At the HSE06 + one-dimensional multiphonon theory level, the complex formed by silicon-site magnesium and a carbon antisite on the silicon site in 4H-SiC (both defects at cubic (k) sites of the Si sublattice, net magnetic moment 1 μB when the charge is -1 and 0 μB when it is -2) (remark: from an extrapolated curve; other routes probably dominate; such values missed their lab check badly, and real capture can be far faster) shows a σp(T = 300 K) for direct multiphonon capture of a hole at a defect of charge -2 of 1.3e-17 cm², a σp(T = 150 K) for direct multiphonon capture of a hole at a defect of charge -2 of 1.8e-17 cm², a σp(T = 450 K) for direct multiphonon capture of a hole at a defect of charge -2 of 1.7e-17 cm², a hole capture coefficient Cp at 300 K by direct multiphonon capture, initial charge state -2 of 1.2e-10 cm³/s and a local Arrhenius activation energy of the cross-section for capturing a hole at charge -2, near 300 K of 0.00 eV.